Q: What does r²SCAN+U give for Ba₆Co₅O₁₅ (space group P1)?
A: The other spins edge below the valence band top is 0.07 eV and the other spins edge above the conduction band bottom is 0.13 eV.

Q: What does r²SCAN+rVV10 shifted to the HSE06 gap give for K₃PmY₂Se₆ (space group C2/m)?
A: The refractive index at long wavelengths is 2.27, the electronic permittivity is 5.15, the refractive index at 589 nm is 2.41, the birefringence at long wavelengths is 0.122, the birefringence at 589 nm is 0.168 and the Abbe number is 11.

Q: What does r²SCAN+U give for SrCdCoF₆ (space group P-31c)?
A: The formation energy is -2.99 eV per atom.

Task: estimate the r²SCAN+U+rVV10 result for Tl₂Cu₃(AsF₆)F₆ (space group R-3m).
Answer: magnetisation 0.083 T and spin polarisation at Fermi level -100 %

Q: What does r²SCAN+U give for Ca₂GaMoO₆ (space group P2₁/c)?
A: The other spins edge below the valence band top is 1.76 eV and the other spins edge above the conduction band bottom is 0.56 eV.

Q: What does r2SCAN give for SrNi₅ (space group P6/mmm)?
A: The magnetic moment is 0.43 μB per atom.

Q: What does r2SCAN give for CaGaGe3 (space group P21/m)?
A: The bulk modulus is 57 GPa.

Task: estimate the r2SCAN result for CaNi₄B₄ (space group P4₂/n).
Answer: field gradient Vzz (Ca) 4.31 ×10²¹ V/m², field gradient's asymmetry (Ca) 0.00, quadrupole coupling size (Ca) 4.25 MHz, highest NQR line (Ca) 0.911 MHz, field gradient Vzz (Ni) 1.79 ×10²¹ V/m² and field gradient's asymmetry (Ni) 0.89